| Compound | Symmetry | System | Theory | Remark | Result |
|---|---|---|---|---|---|
| gas-phase reaction ZnF2 + H2O → ZnF(OH) + HF | - | - | PBE0-D3(BJ) | - | magnitude of the transition state's imaginary frequency 464 cm-1; O-H distance in the transition state (breaking bond) 1.248 Å; Zn-F distance in the transition state (breaking bond) 2.065 Å; F-H distance in the transition state (forming bond) 1.119 Å; Zn-O distance in the transition state (forming bond) 1.880 Å |
| the reaction CH2CH* + O* → C2H2* + OH* on Ir(211) | - | - | optB88-vdW//rev-vdW-DF2 | not checked against measurements | reaction energy (each species adsorbed separately) -0.01 eV |
| a free-standing (100) film of 5 cation layers cut from monoclinic (P21/c) HfO2 | - | bare | HSE06 on r2SCAN+rVV10 geometries | not checked against measurements; the k-mesh can miss a band edge | electron affinity (from the bulk band edge, face with the higher vacuum level) 3.03 eV; electron affinity (from the bulk band edge, face with the lower vacuum level) 2.75 eV |
| MoN adsorbed on Mo(111) | - | - | r2SCAN+rVV10//rev-vdW-DF2 | the same calculation in rev-vdW-DF2 missed its lab check | formation energy (against Mo(s), NH3(g) and H2(g)) -0.17 eV |
| gas-phase reaction Zn(NCO)2 → Zn(NCO) + NCO | - | - | ωB97M-V//PBE0-D3(BJ) | not checked against measurements | bond dissociation enthalpy at 298 K 425.6 kJ/mol; Gibbs energy of reaction at 298 K and 1 bar 377 kJ/mol; Gibbs energy of reaction at 500 K and 1 bar 343 kJ/mol; Gibbs energy of reaction at 700 K and 1 bar 308 kJ/mol |
| diamond (C) | - | As–Mg complex (As(C)–Mg(C)), in its lowest form at each charge | HSE | - | relaxation volume (charge -1, Fermi level at the valence band top) 19.7 Å³; relaxation volume (charge -1, Fermi level at the conduction band bottom) 18.8 Å³; slope of the formation energy with tensile biaxial strain in the (001) plane (charge -1, Fermi level at the valence band top) -1017 meV/%; slope of the formation energy with tensile strain under uniaxial stress along [110] (charge -1, Fermi level at the valence band top, minimum over orientations) -608 meV/%; slope of the formation energy with tensile strain under uniaxial stress along [110] (charge -1, Fermi level at the valence band top, maximum over orientations) -399 meV/% |
| CoCl adsorbed on the Co/Si-terminated CoSi(100) surface | - | - | rev-vdW-DF2 | - | net Bader charge on the adsorbate -0.57 e; work function change on adsorption (one adsorbate per 1.17 nm²) 0.18 eV; highest harmonic wavenumber of the adsorbate 329 cm-1 |
| adsorbed Si atom on Hf/Si-terminated Hf2Si(101) (CuAl2 type) | - | ideal cut, lowest-energy termination | RPBE | the same calculation in r2SCAN missed its lab check on pure metals' adatoms; this ideal face wouldn't be stable in equilibrium | migration barrier (along [-1-11]) 2.33 eV; migration barrier (across [-1-11]) 2.55 eV |
| CaF2 | Fm-3m | Cl migration by the vacancy mechanism, path: the lowest for long-range travel, on F's site, paired with a vacancy of F, charge +1 | HSE | not checked against measurements | migration barrier 0.44 eV; migration volume (positive if pressure raises the barrier) 4.1 Å³; slope of the migration barrier with tensile biaxial strain in the (001) plane (minimum over orientations) -49 meV/%; slope of the migration barrier with tensile biaxial strain in the (001) plane (maximum over orientations) -3 meV/%; slope of the migration barrier with tensile strain under uniaxial stress along [110] (minimum over orientations) -54 meV/%; slope of the migration barrier with tensile strain under uniaxial stress along [110] (maximum over orientations) 29 meV/% |
| 4H-SiC | P63mc | N on C's site next to interstitial H, on the quasi-cubic site of C, net spin 1 μB at charge +1 and 0 μB at charge 0 | DD-r2SCAN | one charge is never the lowest (negative U) | mass-weighted displacement ΔQ between the charge states (+1/0) 1.19 amu^½ Å; largest displacement of an atom between the charge states (+1/0) 0.25 Å |
| Si–O bond cleavage in Si(OH)F2-OSiH3 (a cluster model of SiO2) by H3PO4 in aqueous solution | - | 3 further explicit waters, etchant at 1 mol/L, associative path | DLPNO-CCSD(T)/CBS//B3LYP-D4 plus ωB97M-V/SMD solvation | this method missed its lab check; in ωB97M-V/SMD it lies below a neighboring minimum, so is no barrier from that side | Gibbs energy of the second transition state relative to the separated reactants (H transfer, 25 °C) 57.6 kJ/mol |
| LaNi2AsN | Cmcm | r2SCAN structure, axes a < c < b | r2SCAN with spin–orbit coupling + Boltzmann transport with a constant mean free path | the same calculation in r2SCAN missed its lab check | apparent carrier density from the size of the mean Hall coefficient at 295 K 19.7 ×10²² cm⁻³; Hall mobility at 295 K per nm of mean free path 0.208 cm²/(V s) |
| interstitial H in amorphous InGaZnO4 of low density (5.53 g/cm³) | - | 168-atom sample no. 5 | r2SCAN + transition-state theory | a learned potential made the glass; the activation energy is too high, to judge by measurements | log10 of the defect's diffusivity in cm²/s (at 100 °C, Fermi level at the conduction band minimum, with trapping at charge -1) -20.8; log10 of the defect's diffusivity in cm²/s (at 200 °C, Fermi level at the conduction band minimum, with trapping at charge -1) -16.8; log10 of the defect's diffusivity in cm²/s (at 300 °C, Fermi level at the conduction band minimum, with trapping at charge -1) -14.2; log10 of the defect's diffusivity in cm²/s (at 400 °C, Fermi level at the conduction band minimum, with trapping at charge -1) -12.3 |
| gas-phase dissociation ZnMe(OtBu)⁻ → ZnMe⁻ + OtBu | - | - | ωB97M-V//ωB97X-D3(BJ) | not checked against measurements; the ion is at best metastable | dissociation energy at 0 K 2.81 eV |
| half-Heusler LiInSn | F-43m | r2SCAN structure | HSE | its Fermi surface is small, so slight doping could change this greatly | ballistic conductance per area (across the (001) plane) 0.0152 ×10¹⁵ S/m²; ballistic conductance per area (across the (110) plane) 0.0148 ×10¹⁵ S/m²; ballistic conductance per area (across the (111) plane) 0.0142 ×10¹⁵ S/m² |
| MnP-type NiSi | Pnma | B migration by the interstitial mechanism, path: the lowest for long-range travel along one line | r²SCAN | a rival form or path lies close; not checked against measurements | lowest principal value of the saddle's elastic dipole less the ground state's orientation average (positive if it expands the crystal) -4.5 eV; middle principal value of the saddle's elastic dipole less the ground state's orientation average (positive if it expands the crystal) 5.0 eV; highest principal value of the saddle's elastic dipole less the ground state's orientation average (positive if it expands the crystal) 13.3 eV |